Calculated properties

Calculations on FeC<sub>4</sub>O<sub>4</sub>·2H<sub>2</sub>O [R-3] with r2SCAN+U+rVV10 yield an average partial charge on iron by Bader partitioning of 1.58 e, an average partial charge on hydrogen by Bader partitioning of 0.65 e, an average partial charge on carbon by Bader partitioning of 0.87 e and an average partial charge on oxygen by Bader partitioning of -1.27 e.

Calculations on Ag9 Al2 Sr1 [I4<sub>1</sub>/amd] with r2SCAN yield a formation energy of -0.12 eV per atom.